Cu9Al2In (Immm); r2SCAN; calculated energy band gap 0.00 eV
Y₃ScIr₄ (P4/mmm, #123); r2SCAN; calculated energy band gap 0.00 eV
Nb₈Ru, (101) film, parent-cubic {310} orientation, with a thickness of about 9 Å; HSEsol; calculated energy band gap 0.00 eV
TlAsSe3 (P21), (100) surface, 19.1 Å film; PBEsol; calculated energy band gap 0.81 eV
PdSn (P6₃/mmc, #194), (112̄0)-oriented surface, 4.1 Å slab; HSE06; calculated energy band gap 0.00 eV; vs lab value: bulk PdSn (B31, Pnma): band gap 0 eV (a metal, no gap)
RuFeAl2 (Fm-3m), (110) surface, 4.1 Å film; r2SCAN; calculated energy band gap 0.00 eV
LaPdGa₄ (Cmcm, #63), (110)-oriented surface, 8.3 Å slab; PBEsol; calculated energy band gap 0.00 eV
CsCdBrCl2 (P4/mmm); HSE06@PBE; calculated energy band gap 2.41 eV
Zr2CoSi (Pmc21); HSE06; calculated energy band gap 0.00 eV
ZrNb3C3 (R3m), (11-20) surface, 4.7 Å film; HSE06; calculated energy band gap 0.00 eV
AuAg₂Sn (I4̄m2, #119), (100)-oriented surface, 6.5 Å slab; HISS; calculated energy band gap 0.00 eV
SrMgPdSi₂ (I4̄m2, #119), (100)-oriented surface, 4.2 Å slab; LDA; calculated energy band gap 0.00 eV
Ti2RhC (R-3m); PBEsol+DMFT; calculated energy band gap 0.00 eV
BaAl₂Ge₂ (Fmmm, #69); WC; calculated energy band gap 0.00 eV
SiS (Cmc21), sheet, 1 layer; HISS; calculated energy band gap 1.37 eV
In3GaSe2S2 (Cm); TPSSh; calculated energy band gap 1.95 eV
Zr₆Se₃S (Amm2, #38); OFR2; calculated energy band gap 0.00 eV
CrSb₃SeS₇ (R3m, #160); HSE06; calculated energy band gap 0.00 eV
IrNi₃Se₈ (P3̄m1, #164); r²SCAN+rVV10; calculated energy band gap 0.00 eV
Co₂V₂O₇ (C2/m, #12), (110)-oriented surface, 9.8 Å slab; PBEsol+DMFT; calculated energy band gap 2.29 eV
V₃Ru₅ (Pbam, #55), (100)-oriented surface, 13.0 Å slab; HSE12s; calculated energy band gap 0.00 eV
SnHgSe2 (R3m), sheet, 2 layers; r²SCAN+D3(BJ); calculated energy band gap 0.00 eV
VMo₄ (C2/m, #12), (100)-oriented surface, 12.6 Å slab; HISS; calculated energy band gap 0.00 eV
Co₂N, (100) film, ≈8 Å thick, Co → Cu substitution at the outermost Co sites; HSE06; calculated energy band gap 0.00 eV